B2GP-PLYP-D3(BJ)//ωB97X-D3(BJ) gives the formation of the IrOBr2⁺/Br⁻ ion pair in electron collisions with free IrOBr3 molecules (remark: not checked against measurements) an Eth (thermochemical, 0 K) of 7.74 eV.

B2GP-PLYP-D3(BJ)//ωB97X-D3(BJ) gives the gas-phase dissociative ionization e⁻ + GeH2Et2 → GeHEt2 + H⁺ + 2 e⁻ (remark: not checked against measurements) an Eth (thermochemical, 0 K) of 17.12 eV.

CCSD(T)//ωB97X-D3(BJ) predicts that the gas-phase dissociative ionization e⁻ + HfF(NH3) → HfF + NH3⁺ + 2 e⁻ (remark: not checked against measurements) has an Eth (thermochemical, 0 K) of 10.99 eV.

PBE0-D3(BJ)//ωB97X-D3(BJ) gives the gas-phase dissociative electron attachment e⁻ + MoCl(CO)2 → MoCl(CO)⁻ + CO (remark: not checked against measurements; a ground state's spin is unsure) an Eth (thermochemical, 0 K) of 0.00 eV.

r2SCAN-D4//ωB97X-D3(BJ) predicts that the formation of the GaBr2⁺/Br⁻ ion pair in electron collisions with free GaBr3 molecules (remark: not checked against measurements) has an Eth (thermochemical, 0 K) of 8.09 eV.

PBE0-D3(BJ)//ωB97X-D3(BJ) gives the gas-phase ion-pair formation e⁻ + ZnMe2(NH3) → ZnMe(NH3)⁺ + CH3⁻ + e⁻ (remark: not checked against measurements) an Eth (thermochemical, 0 K) of 8.12 eV.

CCSD(T)//ωB97X-D3(BJ) gives the formation of the GeF2⁺/O⁻ ion pair in electron collisions with free GeOF2 molecules (remark: not checked against measurements) an Eth (thermochemical, 0 K) of 13.23 eV.

r2SCAN-D4//ωB97X-D3(BJ) gives the electron-attachment-induced cleavage of vapor-phase N2H2 into neutral N2H and the atomic hydrogen anion (parent molecule: diazene) (remark: not checked against measurements) an Eth (thermochemical, 0 K) of 1.75 eV.

PBE0-D3(BJ)//ωB97X-D3(BJ) gives the gas-phase dissociative ionization e⁻ + Al(acac) → Al + acac⁺ (rearranged) + 2 e⁻ (acac: acetylacetonato) (remark: not checked against measurements) an Eth (thermochemical, 0 K) of 13.42 eV.

CCSD(T)//ωB97X-D3(BJ) gives the gas-phase dissociative ionization e⁻ + RhMeF2 → RhF2 + CH3⁺ + 2 e⁻ (remark: not checked against measurements) an Eth (thermochemical, 0 K) of 11.71 eV.

B2GP-PLYP-D3(BJ)//ωB97X-D3(BJ) gives the dissociative attachment of a free electron to SiH2(AsH3) (gas phase, products SiH(AsH3)⁻ and H) (remark: not checked against measurements; a ground state's spin is unsure) an Eth (thermochemical, 0 K) of 2.51 eV.

ωB97M-V//ωB97X-D3(BJ) gives the gas-phase ion-pair formation e⁻ + WCp(CO)2(NO) → WCp(CO)2⁺ + NO⁻ + e⁻ (remark: not checked against measurements; far from the other functionals; a ground state's spin is unsure) an Eth (thermochemical, 0 K) of 10.44 eV.